First-principles data

| formula | case | theory | remark | result |
|---|---|---|---|---|
| clean NiSi(010) (Pnma setting, b the shortest axis) | surface Si atom (bonded to 4 Ni and Si, and to N of the adsorbate; 0.1 Å above the adsorbate-free surface's top heavy atom) beside intact adsorbed SiH3(NEt2), at a coverage of 0.89/nm² | PBEsol ΔSCF on r²SCAN+rVV10 geometries | its lab check passed, but had no case like this; the thin slab distorts; the surface is metastable, as it has a lower form | Si 2p3/2 BE (vs. E_F, one-point calibration to experiment) 100.35 eV; Si 2p3/2 binding energy shift relative to the substrate peak 0.58 eV |
| gas-phase reaction InCl2(Me-amd) → InCl2 + Me-amd | Me-amd: N,N'-dimethylacetamidinato | a collision-limit estimate on PBE0-D3(BJ) | not checked against measurements | maximum possible log10 k∞ at 200 °C, k∞ in s⁻¹ -15.8; maximum possible log10 k∞ at 300 °C, k∞ in s⁻¹ -9.5; maximum possible log10 k∞ at 400 °C, k∞ in s⁻¹ -5.1 |